With rev-vdW-DF2, we obtain for H2 adsorbed on Mo(110) precovered with 12.5 NH per nm² (1.12 nm² cell) (remark: this method missed its lab check on clean surfaces; it may split as it lands; it binds differently on the clean surface) a change in adsorption energy relative to the clean surface (positive = weaker binding) of 0.30 eV.

Calculations on Y-site Ni in cubic yttrium oxide [Ia-3] (6-coordinate Y site, mean Y–O bond length 2.28 Å, spin-only moments 1 μB (charge +2) and 0 μB (charge +1), charge +2 in a higher-lying local minimum) with HSE06 (remark: the same atoms are lower as another defect; the host itself traps this carrier about as well) yield a double donor level (+2/+1) above Ev of 0.26 eV and a double donor level (+2/+1) below Ec of 5.40 eV.

Calculations on V_Ga + H near the Al2O3/GaN(0001) interface (distance from interface 1 0.8 Å, within GaN, (0001) Ga-face in contact with Al2O3) with HSE06 (remark: one site in one model) yield a total spin magnetization in charge state +2 of 2 Bohr magnetons, a distance from the H atom to its nearest bonded neighbor, N, in the +2 charge state of 1.021 Å, an intrinsic atomic orbital charge, H atom, q = +2 of 0.32 e and a peak single-atom spin from Hirshfeld population analysis, on N, in the +2 charge state of 0.93 Bohr magnetons.

With harmonic transition-state theory on r2SCAN+rVV10//rev-vdW-DF2, we obtain for Ir(CH2CHCH2)(CO)3(ads) → Ir(CH2CHCH)(CO)3(ads) + H(ads) on Ir(211) at a NH precoverage of 7.7 nm⁻² (lateral cell area: 1.82 nm²) (remark: the same calculation in rev-vdW-DF2 missed its lab check on clean surfaces' barriers; the barrier may be far too high, as the path may not begin at the reactant's lowest pose; the barrier may be far too high, as the top wasn't joined to the reactant; no saddle, as the path falls straight to the products; may be too fast, as any rise to the separated fragments isn't counted; further bonds break past the saddle) a log10 γ (reaction probability per gas-phase collision with the surface, no blocking by the layer, 300 °C) of 0.0.

With binary-encounter-Bethe (BEB) theory on Hartree-Fock orbitals with an ωB97M-V threshold, we obtain for gaseous AlCl(OtBu) (name: (tert-butoxo)chloroaluminium) (remark: this method missed its lab check) a maximum total electron ionization cross section σ_max of 17.5 Å².

With DD-PBE0 on r2SCAN geometries, we obtain for a single interstitial Ag atom in a-Si4O5N2 (charge state 0, averaged over cells) (remark: not checked against measurements; a learned potential made the glass; charge or spin leaves the guest in some cells) a migration barrier over 10 Å from the lowest-energy site of 1.91 eV.

Calculations on the reaction H(g) → H(surface) on pristine p(2×2)-reconstructed Si0.5Ge0.5(100) slab with tilted dimers after H adsorption at 6.5 per nm² (A = 1.23 nm² per surface cell) with rev-vdW-DF2//r2SCAN+rVV10 (remark: r2SCAN+rVV10 missed its lab check on metals; one random arrangement of the alloy) yield a mean energy change of the reaction on going from zero to this coverage of -3.10 eV.

Calculations on C on O's site next to Ti on Hf's site in HfZrO4 [Pc] (polar orthorhombic phase, Hf and Zr in alternate (001) planes, charge +2, on the O site with 2 Hf at 2.04 to 2.13 Å and 1 Zr at 2.17 Å, atom: O with 1 C at 1.46 Å, 1 Ti at 2.03 Å, 1 Zr at 2.35 Å and 1 Hf at 2.64 Å, 1.5 Å from the defect) with r2SCAN ΔSCF (remark: such values missed their lab check) yield an O 1s core-level shift relative to the same site in the perfect crystal of 1.76 eV, an O 1s core-level shift with respect to the site-averaged pristine bulk value of 1.54 eV, an O 1s initial-state CLS vs. the equivalent site in defect-free bulk of 1.84 eV and a final-state relaxation contribution to the O 1s BE shift from the perfect-lattice value at the same site of -0.08 eV.

Calculations on a surface Pt atom (bonded to 9 Pt, and to N and Ti of the adsorbate; 0.2 Å above the adsorbate-free surface's top heavy atom; one of 2 alike) beside the adsorbed product of the step Ti(NMe2)4 → Ti(NMe2)3* + NMe2* on bare Pt(111) (coverage 0.94 per nm²) with r2SCAN on r2SCAN+rVV10 geometries (remark: the program warned about the relaxation's electronic state; the product may have lower forms) yield a net Bader charge of the platinum atom in the ground state of 0.01 e and a Bader charge on core-ionised Pt, counting the hole's positive charge of 0.06 e.

Calculations on a single Sb adatom on Mg(0001) with RPBE (remark: the same calculation in r2SCAN+rVV10 missed its lab check on barriers) yield a lowest hopping diffusion barrier of 0.101 eV.

Calculations on a C atom (in C2F3O2; bonded to 2 O and C) of reacted CF3COOH (split into C2F3O2 (on Hf) and H (on O)) on clean monoclinic HfO2(-111) surface (adsorbed at a surface density of 0.76 × 10¹⁴ per cm²) with PBEsol ΔSCF on r2SCAN+rVV10 geometries (remark: its lab check passed, but had no case like this; other products may be lower; less sure, as electrons probably drifted into a level that the hole pulls down) yield a C 1s core ionization energy (relative to the vacuum level of the surface with no adsorbate, calibrated using one experimental peak) of 294.06 eV.

Calculations on Rh(acac)(CO)2* → Rh(CH3C(O)CHC(CH2)O)(CO)2* + H* on Rh(111) with 6.4 preadsorbed CH3 per nm² (1.57 nm² cell, acac: acetylacetonate) with r2SCAN+rVV10//rev-vdW-DF2 (remark: the same calculation in rev-vdW-DF2 missed its lab check on clean surfaces' barriers; the barrier may be too high, as the path starts above the reactants' lowest state; any barrier to entering the layer is left out; the slab's lower magnetic state isn't used) yield an apparent activation barrier, referenced to the gas-phase reactant of -1.80 eV.

With r²SCAN, we obtain for an In atom (bonded to 5 O; 3.83 Å from the defect) at an O vacancy holding two H (charge 0; as one H on metal and a hydroxyl; the missing O was bonded to 3 In; nearest metals In at 2.0 Å, In at 2.2 Å, In at 2.3 Å, Zn at 3.0 Å and In at 3.2 Å) in amorphous form of InGaZnO4 (remark: not checked against measurements; a learned potential made the glass; includes a lasting rearrangement of the glass; with the core hole its sign may differ) an initial-state In 1s core-level shift (CLS) from the mean In binding energy in the defect-free film of 0.32 eV and an initial-state In 1s core-level shift (CLS) from the same atom's binding energy in the pristine structure of 0.26 eV.

Calculations on the gas-phase dissociation TeH(OtBu) → Te(OtBu) + H with PBE0-D3(BJ)//ωB97X-D3(BJ) (remark: not checked against measurements) yield a bond strength (BDE, 0 K) of 2.53 eV.

With PBEsol on r2SCAN geometries, we obtain for N-site Os in Ta4N5 [I4/m] (lowest-energy inequivalent site, rich limits bounded by the elemental phases or spontaneous vacancy formation, competing compounds not considered) (remark: not checked against measurements) an Os impurity formation energy in the Ta-rich limit, referenced to bulk Os of 3.10 eV and an Os impurity formation energy in the N-rich limit, referenced to bulk Os of 5.37 eV.

With transition-state theory with Eckart tunneling on r2SCAN-D4//ωB97X-D3(BJ), we obtain for the exchange reaction TaHF4(g) + SiH4(g) → TaH2F3(g) + SiH3F(g) (remark: not checked against measurements) a common logarithm of the high-pressure limiting rate coefficient in cm³ molecule⁻¹ s⁻¹ at 100 °C of -24.7, a common logarithm of the high-pressure limiting rate coefficient in cm³ molecule⁻¹ s⁻¹ at 200 °C of -22.3, a common logarithm of the high-pressure limiting rate coefficient in cm³ molecule⁻¹ s⁻¹ at 300 °C of -20.7 and a common logarithm of the high-pressure limiting rate coefficient in cm³ molecule⁻¹ s⁻¹ at 400 °C of -19.6.